crystal & case & functional & remark & result \\
\hline
O-site N with added H close to the a-Al$_{2}$O$_{3}$/a-InGaZnO$_{4}$ interface & 0.6 Å from interface 2 on the amorphous InGaZnO$_{4}$ side & r²SCAN & one site in one model; the passivant doesn't stay bonded at the defect; this method missed its lab check & O-H bond length (charge state +6) 0.969 Å; harmonic O-H stretch wavenumber (charge state +6) 3685 cm-1; anharmonic O-H stretch wavenumber (charge state +6) 3493 cm-1; harmonic O-D stretch wavenumber (charge state +6) 2683 cm-1; anharmonic O-D stretch wavenumber (charge state +6) 2580 cm-1 \\
an O dangling bond (backed by one Si) with added H near the interface of SiO2 on Si(001) under 1.5% biaxial tension & 5.4 Å into the amorphous SiO2 from interface 1 & r²SCAN & one site in one model; this method missed its lab check & O-H bond length (charge state 0) 0.963 Å; harmonic O-H stretch wavenumber (charge state 0) 3738 cm-1; anharmonic O-H stretch wavenumber (charge state 0) 3526 cm-1; harmonic O-D stretch wavenumber (charge state 0) 2721 cm-1; anharmonic O-D stretch wavenumber (charge state 0) 2609 cm-1 \\
OH-treated Ga dangling bond (N3 back-bonded) near the Si$_{3}$N$_{4}$/Al$_{0.25}$Ga$_{0.75}$N interface on the polar faces & 0.6 Å deep in Al$_{0.25}$Ga$_{0.75}$N, measured from interface 1, its cation face (0001) adjoining Si$_{3}$N$_{4}$ & r²SCAN & one site in one model; the passivant also bonds to other atoms; its depth differs with its charge; this method missed its lab check & O-H bond length (charge state 0) 0.985 Å; harmonic O-H stretch wavenumber (charge state 0) 3328 cm-1; anharmonic O-H stretch wavenumber (charge state 0) 3029 cm-1; harmonic O-D stretch wavenumber (charge state 0) 2423 cm-1; anharmonic O-D stretch wavenumber (charge state 0) 2266 cm-1 \\
O dangling bond (backed by one Si) with added H near the interface of amorphous SiO2 on monolayer MoS2 & 3.4 Å from interface 2 on the amorphous SiO$_{2}$ side & r²SCAN+rVV10 & one site in one model; this method missed its lab check & O-H bond length (charge state 0) 0.961 Å; harmonic O-H stretch wavenumber (charge state 0) 3840 cm-1; anharmonic O-H stretch wavenumber (charge state 0) 3673 cm-1; harmonic O-D stretch wavenumber (charge state 0) 2795 cm-1; anharmonic O-D stretch wavenumber (charge state 0) 2706 cm-1 \\